Computed values

[DFT (r2SCAN)] Si diffusion in fcc Cu along the Σ3 (112) symmetric tilt grain boundary with tilt axis [1-10] (remark: this method missed its lab check): activation energy for diffusion along [1-10] (including any defect formation energy) = 1.28 eV, activation energy for diffusion along [11-1] (including any defect formation energy) = 1.57 eV, activation energy in the easiest direction minus the bulk value = -0.54 eV, minimum Qgb plus segregation energy, relative to lattice diffusion = -0.69 eV
[DFT-PBEsol] diffusive transport of scandium in the bulk of ruthenium (remark: the same calculation in r2SCAN missed its lab check): sum of migration energy and any defect formation energy = 5.08 eV